{"formula": "elementary step CH3C(C)CHC(C)CH3* + * → CH3C(C)CH* + CH3CC* on Ru(0001)", "xc": "optB88-vdW//rev-vdW-DF2", "remark": "not checked against measurements", "reaction energy E_rxn, non-interacting separate adsorbates [eV]": 0.57}
{"formula": "the reaction Ta((CH3)3CN)(N(CH3)2)(NH)* → Ta((CH3)3CN)(N(CH3)2)* + NH* on N-terminated ε-TaN(10-11)", "xc": "RPBE//rev-vdW-DF2", "remark": "this method puts whole depositions too far uphill", "reaction energy E_rxn, non-interacting separate adsorbates [eV]": 0.47}